{"compound": "Mo1 Nb1 S6 Ti1", "system": "nanosheet", "method": "r²SCAN", "remark": "doubtful: the average over energy may be far from the value at the Fermi level itself, and can even change the other way", "density of states N(E) averaged over approximately E_F ± 0.4 eV [states/eV per atom]": 0.603}
{"compound": "Al4 Sc1 Ta1", "space_group": "F-43m", "system": "La at the Sc position (La(Sc)), 1 of 4 replaced", "method": "MACE-MPA-0 (machine-learned potential)", "substitution energy [eV]": 1.00}